- β-trisilicon tetranitride(0001) slab, 4.4 Å thin film: PBEsol ionization energy 5.88 eV
- Al5AsSb4 in Cm: r2SCAN mean electron effective mass 0.33 m_e
- HfPtS4 in P2/m: PBEsol (remark: doubtful: it includes the strain energy of another functional's geometry) formation energy -0.92 eV/atom
- CoAuAgGa in P4mm: PET-OMat-S (machine-learned potential) elastic constant C44 44.19 GPa, Poisson's ratio (Hill average) 0.385, longitudinal speed of sound in a polycrystal 3.575 km/s, transverse speed of sound in a polycrystal 1.546 km/s, elastic Debye temperature 209.7 K
- AlFe2V in Immm, at a (110) biaxial strain of +2%: PBE lattice constant a 3.972 Å, lattice constant b 4.125 Å, lattice constant c 5.833 Å
- Se4TiZr, 2D slab: r2SCAN+SOC (remark: doubtful: it includes the strain energy of another functional's geometry) formation energy -1.40 eV/atom
- hafnium zirconate(100) slab in P2_1, 10.1 Å thin film: AM05 electron affinity 3.49 eV
- S4Se4Sn3Ti in C2/m, neutral antisite Sn on the Se sublattice, cell size N_atoms = 24: PBEsol density of states within about 0.4 eV of the Fermi level 0.286 states/eV per atom
- AlGaNiPd in P4mm: PBE calculated band gap 0.00 eV
- Cu4OS in P-43m: PBEsol volume 15.5 Å³/atom
- B2 AgMg in Pm-3m: r2SCAN density of states within about 0.4 eV of the Fermi level 0.277 states/eV per atom
- Si2Sn in I4_1/amd: PBEsol volume 24.4 Å³/atom
- Mo2S3Te in P3m1, neutral interstitial Li atom, cell size N_atoms = 36: LDA calculated gap between filled and empty levels 0.000 eV
- NiSe in P4/nmm, sheet, 1 layer: LDA (remark: doubtful: it includes the strain energy of another functional's geometry) formation energy 0.03 eV/atom
- CHfNNb(11-20) slab in P-6m2, 5.6 Å thin film: PBEsol mean distance to the nearest neighbour 2.100 Å, distance between the film's outermost nuclei 3.966 Å, shortest distance between two atoms 2.086 Å
- GePdPtSi(010) slab in Pmc2_1, 6.1 Å thin film: PBEsol surface energy 1.75 J/m2
- Mo2SeTe3 in Pmm2: rev-vdW-DF2 formation energy -0.35 eV/atom
- trigermanium tetranitride in I-43d, substitutional Bi on the Ge site, substituted fraction x = 1/12: PBE0 calculated widest gap near the Fermi level 0.813 eV, calculated gap between filled and empty levels 0.000 eV
- SnGe3SSe3 in R3m, neutral Ge vacancy (next to 3 S and 3 Se), 32-atom cell, from the pure elements: r2SCAN formation energy 0.26 eV
- Cd3HgSSe2Te in Cm: PBEsol density 6.167 g/cm³, mean distance to the nearest neighbour 2.602 Å, lattice constant a 8.655 Å, lattice constant b 8.681 Å, lattice constant c 6.131 Å, β of the conventional cell 90.03 °
- GeNiPtSi(100) slab in Pmn2_1, 5.3 Å thin film: PBEsol density of states within about 0.2 eV of the Fermi level 0.506 states/eV per atom
- BaCl2 in P-62m, (10-10) surface, 6.9 Å film: PBEsol calculated band gap 5.22 eV
- SiSn(11-20) slab in P3m1, d_slab = 8.5 Å, hydrogen termination: HSE06@PBE electron affinity 3.16 eV
- Mn3Sn in P63/mmc, (0001) surface, 8.6 Å film: PBE net magnetic moment 1.72 μB/atom
- molybdenum hemicarbide(001) slab in Pbcn, 7.8 Å thin film: revPBE density of states within about 0.2 eV of the Fermi level 0.782 states/eV per atom
- BiO8P2Sb in Pm: PBEsol hole mass (harmonic mean over directions) 0.843 m_e, highest zone-centre vibration of the computed cell 1060 cm⁻¹
- ilmenite-type MnNiO3, neutral Mn vacancy defect, cell size N_atoms = 40: RPBE calculated gap between filled and empty levels 0.000 eV
- HfTiGe2 in P21/m, (010) surface, 5.7 Å film: PBEsol mean distance to the nearest neighbour 2.569 Å, distance between the film's outermost nuclei 4.179 Å, shortest distance between two atoms 2.517 Å
- Th2CoAu3 in P-6m2: PET-OMat-S (machine-learned potential) highest zone-centre vibration of the computed cell 159.2 cm⁻¹
- monoclinic cobalt monogermanide(100) slab, 11.4 Å thin film: LDA work function 4.47 eV
- HgTe6Zn5(010) slab in Cm, 6.5 Å thin film: r2SCAN mean distance to the nearest neighbour 2.623 Å, distance between the film's outermost nuclei 5.051 Å, shortest distance between two atoms 2.598 Å
- AlGa3N4(010) slab in Cm, 8.0 Å thin film: PBE ionization energy 5.74 eV